BC₄N₄Rb [I4₁/a], Si-for-B substitution (Si_B), 1 in 4; r²SCAN+rVV10 (remark: doubtful: the cell isn't fully relaxed); total spin magnetic moment of the cell 1 μB; highest spin magnetic moment among all atomic sites 0.126 μB